DFT results

Within MACE-MPA-0 (machine-learned potential), HfZrO4 (space group P21) (+1.5% biaxial strain in the (010) plane) is found to have an energy relative to the unstrained cell of 6.598 meV/atom and a mean in-plane stress, positive in tension of 5.845 GPa.
NiSc (space group Pm3̄m, No. 221) ((001) biaxial strain, ε = -3%) was studied in DFT-PBEsol (remark: doubtful), where its energy relative to the unstrained cell equals 18.84 meV/atom.
Au₅Ag (space group P2/m, No. 10) ((001) biaxial strain, ε = +2.4%) was studied in DFT-PBEsol (remark: doubtful), where its energy relative to the unstrained cell equals 14.44 meV/atom.
rock-salt sodium fluoride ((001) biaxial strain, ε = -1%) was studied in MACE-MPA-0 (machine-learned potential), where its energy relative to the unstrained cell equals 0.731 meV/atom and its mean in-plane stress, positive in tension equals -0.893 GPa.
CoCu (space group P-6m2) (+0.75% biaxial strain in the (10-10) plane) was studied in MEAM (force field), where its energy relative to the unstrained cell equals 1.146 meV/atom and its mean in-plane stress, positive in tension equals 2.082 GPa.
Within PET-OMAD-S (machine-learned potential), InGa5N6 (space group Cm) (+3% uniaxial strain along [001]) is found to have an energy relative to the unstrained cell of 9.613 meV/atom and a uniaxial stress, positive in tension of 8.559 GPa.
Within PET-OMAD-S (machine-learned potential), MgZn₃O₄ (space group I4̄2m, No. 121) ((001) biaxial strain, ε = -1.5%) is found to have an energy relative to the unstrained cell of 1.750 meV/atom and a mean in-plane stress, positive in tension of -1.610 GPa.
CaSn3Se2S2 (space group P4/mmm) (-2% biaxial strain in the (001) plane) was studied in DFT-r2SCAN, where its energy relative to the unstrained cell equals 9.993 meV/atom and its mean in-plane stress, positive in tension equals -3.294 GPa.
Within PET-MAD-S 1.6 (machine-learned potential), In₄AlGaSb₆ (space group P3m1, No. 156) ((0001) biaxial strain, ε = -2.4%) is found to have an energy relative to the unstrained cell of 11.32 meV/atom and a mean in-plane stress, positive in tension of -2.329 GPa.
Within r2SCAN+D3(BJ)-ATM, In₃GaPSb₃ (space group Pmm2, No. 25) ((001) biaxial strain, ε = +0.75%) is found to have an energy relative to the unstrained cell of 0.807 meV/atom and a mean in-plane stress, positive in tension of 0.556 GPa.
PtNiSi₂ (space group Pmc2₁, No. 26) ((010) biaxial strain, ε = +1.6%) was studied in DFT-PBE, where its energy relative to the unstrained cell equals 5.451 meV/atom and its mean in-plane stress, positive in tension equals 3.886 GPa.
Within PET-OMat-S+D3(BJ) (machine-learned potential), Ca2NH (space group P-3m1) (-3% uniaxial strain along [0001], other dimensions held) is found to have an energy relative to the unstrained cell of 4.996 meV/atom and a uniaxial stress, positive in tension of -3.497 GPa.
Within PET-OMAD-S+D3(BJ) (machine-learned potential), Pb₃LaTa₃O₁₂ (space group R3m, No. 160) (-1% uniaxial deformation along [0001]) is found to have an energy relative to the unstrained cell of 0.656 meV/atom and a uniaxial stress, positive in tension of -1.559 GPa.
Mn₃Sn (space group I4/mmm, No. 139) ((001) biaxial strain, ε = +3.6%) was studied in CHGNet 0.3.0 (machine-learned potential) (remark: doubtful: it relaxed to a cell whose proportions differ from the given one's by over 8%), where its energy relative to the unstrained cell equals 7.855 meV/atom and its mean in-plane stress, positive in tension equals 3.169 GPa.
digallium trisulfide (space group R3̄c, No. 167) ((0001) biaxial strain, ε = +3.6%) was studied in DFT-PBE, where its energy relative to the unstrained cell equals 24.64 meV/atom and its mean in-plane stress, positive in tension equals 5.625 GPa.
CuNbO₃ (space group R3̄c, No. 167) ((0001) biaxial strain, ε = -2%) was studied in SevenNet-l3i5+D3(BJ) (machine-learned potential), where its energy relative to the unstrained cell equals 8.306 meV/atom and its mean in-plane stress, positive in tension equals -6.003 GPa.